Calculated properties

Crystal; Space group; System; Theory; Remark; Result
H4FeNBr3; P63; C substituting for N, 1 in 4; HSE06 hybrid DFT; -; "theoretical gap between filled and empty levels 1.633 eV; net spin moment of the cell 17 μB; largest spin moment on one atom 4.093 μB"
CaMgP; I4/mmm; -; HSE06 hybrid DFT; -; theoretical gap between filled and empty levels 0.146 eV
TiS2; I41/amd; Mo substituting for Ti, 1 in 8; GFN1-xTB (tight binding); -; theoretical gap between filled and empty levels 0.000 eV
W2O3I4; P-1; tellurium-on-iodine substitution (Te_I) (site 3 of 3), 1/16 substitution; sX-LDA; -; "theoretical gap between filled and empty levels 0.000 eV; largest spin moment on one atom 0.607 μB"
Ti3InN; R-3m; cadmium-on-titanium substitution (Cd_Ti), 1/21 substitution; HSE06 hybrid DFT; -; theoretical gap between filled and empty levels 0.000 eV
Sr2ScSbO6; I4/m; neutral Sb-on-Sr antisite, 30-atom cell; LC-ωPBE; -; "theoretical gap between filled and empty levels 6.469 eV; net spin moment of the cell 1 μB; largest spin moment on one atom 0.247 μB"
CdGa2Se2Te2; P1; lead-on-gallium substitution (Pb_Ga) (site 1 of 2), doped with 25% lead; DFT-LDA; -; theoretical gap between filled and empty levels 0.000 eV
ordered CdS0.25Se0.25Te0.5; I-42m; bismuth-on-sulfur substitution (Bi_S), 1/4 substitution; AM05; -; theoretical gap between filled and empty levels 0.000 eV
In3Ga4PAs6; R3m; neutral arsenic vacancy defect (Vac_As) (site 6 of 6), supercell of 42 atoms; PBE0; doubtful; "theoretical gap between filled and empty levels 0.000 eV; net spin moment of the cell 0.500 μB; largest spin moment on one atom 0.073 μB"
stannite Cu2HgSnTe4; -; lithium-on-copper substitution (Li_Cu), doped with 10% lithium; r2SCAN meta-GGA; -; theoretical gap between filled and empty levels 0.000 eV
Sn3Si3N8; C2; neutral N vacancy (site 1 of 4), 28-atom cell; r2SCAN0; -; "theoretical gap between filled and empty levels 1.858 eV; net spin moment of the cell 0.999 μB; largest spin moment on one atom 0.143 μB"
ordered ZnS0.375Se0.25Te0.375; Pm; antimony-on-selenium substitution (Sb_Se) (site 2 of 2), 1/4 substitution; HSE06 hybrid DFT; -; theoretical gap between filled and empty levels 0.000 eV
ordered In0.25Al0.75P0.5Sb0.5; P3m1; neutral aluminum vacancy defect (Vac_Al) (next to 4 Sb), supercell of 32 atoms; TM; doubtful: the moment doesn't fit the electron count, so bands are partly filled on this k-mesh; theoretical gap between filled and empty levels 0.000 eV
ordered In0.625Ga0.375Se0.75S0.25; P3m1; bromine-on-selenium substitution (Br_Se) (site 2 of 6), doped with 4.17% bromine; HSE06+D3(BJ); -; theoretical gap between filled and empty levels 0.000 eV
Ag4InBi; F-43m; -; optB88-vdW; -; theoretical gap between filled and empty levels 0.000 eV
ordered InAs0.2Sb0.8; Cm; neutral antimony vacancy defect (Vac_Sb) (site 1 of 2), supercell of 30 atoms; HSE06 hybrid DFT; -; theoretical gap between filled and empty levels 0.000 eV
ordered WS0.25Te1.75; Pm; arsenic-on-tellurium substitution (As_Te) (site 6 of 7), 1/14 substitution; HSE06 hybrid DFT; -; theoretical gap between filled and empty levels 0.000 eV
NbVI6; P-31m; -; r2SCAN+rVV10; -; theoretical gap between filled and empty levels 0.079 eV
Pb2CdSnS4; Pmm2; neutral tin-on-cadmium antisite (Sn_Cd), supercell of 32 atoms; DFT (PBEsol); -; theoretical gap between filled and empty levels 0.000 eV
RbMgCrF6; P312; -; DFT (PBEsol); -; theoretical gap between filled and empty levels 2.351 eV
Hf2ZrSnSe8; P3m1; bromine-on-selenium substitution (Br_Se) (site 3 of 8), 1/24 substitution; DD-RSH-CAM; -; theoretical gap between filled and empty levels 0.000 eV
In6N2P3As; P3m1; selenium-on-phosphorus substitution (Se_P) (site 1 of 3), 1/9 substitution; DFT (PBEsol); -; theoretical gap between filled and empty levels 0.000 eV
Ag2CuPSe4; I-4; Si substituting for P, 1 in 5; HSE06 hybrid DFT; -; theoretical gap between filled and empty levels 0.000 eV
TiGeO4; Pmc21; neutral titanium vacancy defect (Vac_Ti), supercell of 24 atoms; HSE06 hybrid DFT; -; "theoretical gap between filled and empty levels 2.231 eV; net spin moment of the cell 2 μB; largest spin moment on one atom 0.716 μB"
Pd2TlSe3; P-3m1; iridium-on-palladium substitution (Ir_Pd) (6-fold site), 1/12 substitution; r2SCAN meta-GGA; -; theoretical gap between filled and empty levels 0.000 eV
Ba5Ta4O15; P-3m1; phosphorus-on-oxygen substitution (P_O) (site 1 of 3), 1/15 substitution; HSE06 hybrid DFT; -; theoretical gap between filled and empty levels 0.000 eV
indium(III) nitride; -; ruthenium-on-indium substitution (Ru_In), 1/24 substitution; vdW-DF3-opt1; -; theoretical gap between filled and empty levels 0.000 eV
RhSbO4; P21/c; titanium-on-antimony substitution (Ti_Sb), doped with 25% titanium; DSH; -; "theoretical gap between filled and empty levels 1.071 eV; net spin moment of the cell 1 μB; largest spin moment on one atom 0.614 μB"
CdHg3S3Se; R3m; -; SG4; -; theoretical gap between filled and empty levels 0.000 eV
Sr2Ag2ZrS5; C2/m; neutral zirconium-on-strontium antisite (Zr_Sr), supercell of 30 atoms; DD-RSH-CAM+SOC; -; theoretical gap between filled and empty levels 1.129 eV
Ag5InF8; C2/m; neutral Ag interstitial, 28-atom cell; HSE06 hybrid DFT; -; theoretical gap between filled and empty levels 0.000 eV
Pb6SnTe7; R-3; bismuth-on-tellurium substitution (Bi_Te) (next to 5 Pb and 1 Sn), 1/14 substitution; HSE06 hybrid DFT; -; theoretical gap between filled and empty levels 0.000 eV